First-principles data

At the DFT-PBEsol level, CsLaO$_2$ (#194) shows an E$_f$ of -2.67 eV atom⁻¹.
According to DFT-PBEsol, In$_2$Al$_2$P$_3$Bi (#6) has an E$_f$ of -0.14 eV atom⁻¹.
At the DFT-PBEsol level, Cd$_3$SeTe$_2$ (#156) (ordered, space group P3m1, 33% unlike pairs) shows an E$_f$ of -0.42 eV atom⁻¹.
According to DFT-PBE, TaMoSe$_3$Te (#156) (remark: doubtful: it includes the strain energy of another functional's geometry) has an E$_f$ of -0.55 eV atom⁻¹.
At the DFT (LDA) level, Mg2CuZnO4 (P4/mmm) (remark: doubtful: it includes the strain energy of another functional's geometry) shows an E$_f$ of -2.12 eV atom⁻¹.
According to DFT-r2SCAN, Ge$_5$SeTe$_4$ (#139) has an E$_f$ of -0.01 eV atom⁻¹.
At the DFT-PBEsol level, MgCdS$_2$ (#160) shows an E$_f$ of -1.01 eV atom⁻¹.
At the PET-OMAD-S (machine-learned potential) level, Ag$_2$CuPb (#31) shows an E$_f$ of 0.15 eV atom⁻¹.
According to PET-OMat-S (machine-learned potential), Mg$_3$Cd$_3$As$_4$ (#111) has an E$_f$ of -0.18 eV atom⁻¹.
According to revTPSS, Mg5S4Se (I4/mmm) (remark: doubtful: it includes the strain energy of another functional's geometry) has an E$_f$ of -1.50 eV atom⁻¹.
At the MACE-MPA-0 (machine-learned potential) level, SnSi$_2$ (#156) shows an E$_f$ of 0.14 eV atom⁻¹.
According to rSCAN, AuAgIn$_8$ (#21) (remark: doubtful: it includes the strain energy of another functional's geometry) has an E$_f$ of -0.07 eV atom⁻¹.
According to BLYP, TiRuC (P-62m) (remark: doubtful: it includes the strain energy of another functional's geometry) has an E$_f$ of -0.26 eV atom⁻¹.
According to DFT-PBE, NbSiC2 (R3m) has an E$_f$ of 0.10 eV atom⁻¹.
According to DFT-r2SCAN, Bi$_2$RuFeO$_6$ (#146) (remark: not the ground state; doubtful: it includes the strain energy of another functional's geometry) has an E$_f$ of -1.23 eV atom⁻¹.
At the DFT-PBEsol level, La4PdCuO8 (C2/m) (remark: doubtful: it includes the strain energy of another functional's geometry) shows an E$_f$ of -2.56 eV atom⁻¹.
According to LAK, Fe$_4$Co$_2$PtNi (#12) (remark: doubtful: it includes the strain energy of another functional's geometry) has an E$_f$ of -0.10 eV atom⁻¹.
According to PET-OMat-S (machine-learned potential), RuCoNi$_2$Si$_8$ (#123) has an E$_f$ of -0.39 eV atom⁻¹.
At the DFT-PBEsol level, KAgO (F-43m) shows an E$_f$ of -0.36 eV atom⁻¹.
At the DFT (LDA) level, In$_2$GaP$_3$ (#119) shows an E$_f$ of -0.27 eV atom⁻¹.
According to PBE+D3(BJ), TiSnS$_2$Se$_2$ (#156) has an E$_f$ of -0.82 eV atom⁻¹.
At the DFT (LDA) level, cubic spinel CdIn$_2$O$_4$ (remark: doubtful: it includes the strain energy of another functional's geometry) shows an E$_f$ of -1.64 eV atom⁻¹.
At the DFT (LDA) level, Mo$_2$SSe$_3$ (#164) (remark: doubtful: it includes the strain energy of another functional's geometry) shows an E$_f$ of -0.81 eV atom⁻¹.
According to DFT (LDA), ZrSi$_3$C$_2$Ge$_2$ (#156) (remark: doubtful: it includes the strain energy of another functional's geometry) has an E$_f$ of 0.08 eV atom⁻¹.